First-principles data

compound, space group, case, functional, result
Na2PbMnBr6, R3, -, HISS, calculated widest band gap in the vicinity of the Fermi level 4.319 eV; calculated E_gap (HOMO-LUMO) 4.319 eV; maximum spin magnetic moment on a single atom 4.698 μ_B
CuHg2GaSe4, I-42m, "neutral selenium vacancy (V_Se), periodic cell with 32 atoms", r2SCAN+rVV10, calculated widest band gap in the vicinity of the Fermi level 0.440 eV; calculated E_gap (HOMO-LUMO) 0.440 eV